Calculated properties

HfWC₂ [P6₃/mmc, no. 194]
functional: r²SCAN
E_form: -0.61 eV atom⁻¹

K2MgS2 [Ibam]
functional: HSE
E_form: -1.41 eV atom⁻¹

Cu₇Ge₂ [P6̄2m, no. 189]
functional: r²SCAN
E_form: 0.09 eV atom⁻¹

CuCdAl₃Sb₂Te₃ [Imm2, no. 44]
functional: r2SCAN+rVV10
E_form: -0.31 eV atom⁻¹

CuZn2Sb2O8 [C2/m]
functional: r²SCAN
E_form: -1.39 eV atom⁻¹

Cu₂V₂O₇ [P2₁/c, no. 14]
functional: r2SCAN+U
E_form: -1.77 eV atom⁻¹

Te₈S [C2, no. 5]
functional: r²SCAN
E_form: 0.01 eV atom⁻¹

ScRh₂In [I4/mmm, no. 139]
functional: r²SCAN
E_form: -0.90 eV atom⁻¹